compound & method & remark & result \\
\hline
YZn (111)/B (10$\bar{1}$1) & r2SCAN+rVV10 with HSE06 band edges & this method failed a lab check: a barrier's change between two metals on one substrate & electron barrier 0.911 eV; hole barrier 1.14 eV \\
WTe$_{2}$ (001)/BeS (110) & r2SCAN+rVV10 with HSE06 band edges & this method failed a lab check: a barrier's change between two metals on one substrate & electron barrier 1.48 eV; hole barrier 2.60 eV \\
Dy (10$\bar{1}$0)/ZnSe (110), fit 2 & r2SCAN+rVV10 with HSE06 band edges & this method failed a lab check: a barrier's change between two metals on one substrate; 4f levels left out & electron barrier 0.694 eV; hole barrier 1.65 eV \\
Pm-3m RuAl(110) on Pna21 BeSiN2(010) & r2SCAN+rVV10 with HSE06 band edges & this method failed a lab check: a barrier's change between two metals on one substrate & electron barrier 3.71 eV; hole barrier 2.80 eV \\
PdTe (0001)/tetragonal ZrO$_{2}$ (101) & r2SCAN+rVV10 with HSE06 band edges & this method failed a lab check: a barrier's change between two metals on one substrate & electron barrier 2.10 eV; hole barrier 3.59 eV \\
Pb (100)/K$_{2}$MgH$_{4}$ (001) & r2SCAN+rVV10 with HSE06 band edges & this method failed a lab check: a barrier's change between two metals on one substrate & electron barrier 2.75 eV; hole barrier 1.86 eV \\
NbP (101)/Ba$_{2}$NF (0001) & r2SCAN+rVV10 with HSE06 band edges & this method failed a lab check: a barrier's change between two metals on one substrate & electron barrier 1.08 eV; hole barrier 0.763 eV \\
TiN (100)/CaMg$_{2}$Bi$_{2}$ (10$\bar{1}$1) & r2SCAN+rVV10 with HSE06 band edges & this method failed a lab check: a barrier's change between two metals on one substrate & electron barrier 0.546 eV \\